DFT results

compound	system	method	remark	zone-folding-corrected conduction-band group velocity relative to the undoped band's, at the Fermi level that one electron per dopant would give	retained spectral weight (unfolded conduction band, at the level for 1 electron/dopant) [%]	Bi-derived fraction of the conduction band (CB) at the nominal Fermi level for one electron per impurity [%]	projected weight of the undoped conduction band on the atom to be replaced, at the level one electron per dopant would reach [%]
GaAs (F-43m) with Bi on 6.25% of the As sites (1.4×10²¹ cm⁻³)	periodic array of neutral dopants, at the undoped r2SCAN lattice, no spin-orbit coupling	HSE06 on r2SCAN geometries	not checked against measurements	1.02	96	2.2	2.4